Simulation summary

free-standing (110) slab of tetragonal (P42/nmc) HfO2 with 6 cation layers, indexed on a 3.6 × 3.6 × 5.2 Å cell, with 2 NH3 taken up on each face per 26 Å² cell by LDA on r2SCAN+rVV10 geometries (remark: not checked against measurements; the film left that phase as it relaxed, and what it became depends on the search; the phase may yet survive in DFT; sensitive to the arrangement of H) → magnitude of the vacuum-level offset between the two faces 0.00 eV
free-standing (001) slab of tetragonal (P42/nmc) ZrO2 with 4 cation layers, indexed on a 3.6 × 3.6 × 5.2 Å cell, with 2 H2O taken up on each face per 26 Å² cell by r2SCAN on r2SCAN+rVV10 geometries (remark: not checked against measurements; the film left that phase as it relaxed, and what it became depends on the search; sensitive to the arrangement of H) → magnitude of the vacuum-level offset between the two faces 0.01 eV
free-standing Hf0.5Zr0.5O2 slab (parent phase: antipolar orthorhombic Pbca, orientation: (100), cation layers: 6), indexed on a 10.0 × 5.2 × 5.1 Å cell, Hf and Zr in alternate planes, with 2 × (O replaced by NH) on each face per 27 Å² cell by HSE06 on r2SCAN+rVV10 geometries (remark: not checked against measurements; sensitive to the arrangement of H) → magnitude of the vacuum-level offset between the two faces 0.00 eV, change in ionization potential relative to the bare film (from the bulk VBM, averaged over both surfaces) -1.61 eV
isolated slab of 6 cation layers cleaved from bulk rutile TiO2 (P42/mnm) along the (101) plane, 2×1 cell, with 2 HF taken up on each face per 50 Å² cell by r2SCAN on r2SCAN+rVV10 geometries (remark: not checked against measurements; sensitive to the arrangement of H) → magnitude of the vacuum-level offset between the two faces 0.00 eV
free-standing (-201) nanosheet of β-Ga2O3 (C2/m) containing 6 layers of cations, indexed on a 12.2 × 3.0 × 5.8 Å cell, 2×1 cell, with 2 NH3 taken up on each face per 45 Å² cell by r2SCAN on r2SCAN+rVV10 geometries (remark: not checked against measurements; sensitive to the arrangement of H) → magnitude of the vacuum-level offset between the two faces 0.01 eV